First-principles data

PBEsol predicts that Cd5ZnO6 (No. 8) has a crystallographic density D_x of 6.907 g/cm³, a mean nearest-neighbour (NN) spacing of 2.159 Å, a cell length a of 11.45 Å, a b lattice parameter of 3.764 Å, a lattice parameter c of 8.072 Å and a ∠(a, c) of the conventional cell of 90.43 °.

PBE+D3(BJ) gives YIn2Bi2As (No. 187) a crystallographic density D_x of 6.118 g/cm³, a mean nearest-neighbour (NN) spacing of 2.787 Å, a cell length a of 4.791 Å, a lattice parameter c of 11.08 Å and an avg. NN distance at the Y site (3 neighbors) of 2.766 Å.

PBE predicts that SrAg2As2 (No. 139) has a crystallographic density D_x of 6.616 g/cm³, a mean nearest-neighbour (NN) spacing of 2.817 Å, a cell length a of 4.406 Å, a lattice parameter c of 11.72 Å and an avg. NN distance at the Ag site (4 neighbors) of 2.735 Å.

PBE gives CuInTe2 (P3m1) (remark: doubtful) a crystallographic density D_x of 5.793 g/cm³. When CuInTe2 (chalcopyrite, I-42d) is measured, the density is 6.1 g/cm³.

PBE gives LiYSeTe (No. 156) a crystallographic density D_x of 4.799 g/cm³, a mean nearest-neighbour (NN) spacing of 2.902 Å, a cell length a of 4.160 Å, a lattice parameter c of 6.982 Å and an avg. NN distance at the Y site (7 neighbors) of 3.040 Å.

r2SCAN gives RhTaO4 (No. 109) a crystallographic density D_x of 8.546 g/cm³, a mean nearest-neighbour (NN) spacing of 1.971 Å, a cell length a of 6.687 Å, a lattice parameter c of 6.047 Å and an avg. NN distance at the Ta site (6 neighbors) of 1.992 Å.

PBEsol predicts that chromium(III) tantalate (No. 31) has a crystallographic density D_x of 6.977 g/cm³, a mean nearest-neighbour (NN) spacing of 1.908 Å, a cell length a of 3.031 Å, a b lattice parameter of 9.915 Å, a lattice parameter c of 4.703 Å and an avg. NN distance at the Ta site (6 neighbors) of 1.999 Å.

PBEsol gives KYTiO4 (No. 129) a crystallographic density D_x of 4.310 g/cm³, a mean nearest-neighbour (NN) spacing of 2.050 Å, a cell length a of 3.773 Å, a lattice parameter c of 12.98 Å and an avg. NN distance at the Y site (9 neighbors) of 2.501 Å.

PBE predicts that SnWO5 (Pmn21) has a crystallographic density D_x of 6.259 g/cm³, a mean nearest-neighbour (NN) spacing of 1.900 Å, a cell length a of 3.817 Å, a b lattice parameter of 3.893 Å, a lattice parameter c of 13.66 Å and a mean distance between the Sn site and its first-shell neighbors of 1.955 Å.

r2SCAN predicts that tantalum disilicide (No. 70) has a crystallographic density D_x of 8.991 g/cm³, a mean nearest-neighbour (NN) spacing of 2.530 Å, a cell length a of 4.769 Å, a b lattice parameter of 8.541 Å, a lattice parameter c of 8.601 Å and an avg. NN distance at the Ta site (10 neighbors) of 2.723 Å. In experiments on TaSi2 (hexagonal, P6222), the density is 9.07 g/cm³ (X-ray density).

PBE gives TiZr2HfSi4 (Pmm2) a crystallographic density D_x of 6.231 g/cm³, a mean nearest-neighbour (NN) spacing of 2.678 Å, a cell length a of 3.812 Å, a b lattice parameter of 7.565 Å, a lattice parameter c of 4.817 Å and an avg. NN distance at the Hf site (12 neighbors) of 2.928 Å.

PBE gives Ga2PCl (No. 31) a crystallographic density D_x of 4.042 g/cm³, a mean nearest-neighbour (NN) spacing of 2.391 Å, a cell length a of 3.888 Å, a b lattice parameter of 8.550 Å, a lattice parameter c of 5.089 Å and a mean distance between the Ga site and its first-shell neighbors of 2.615 Å.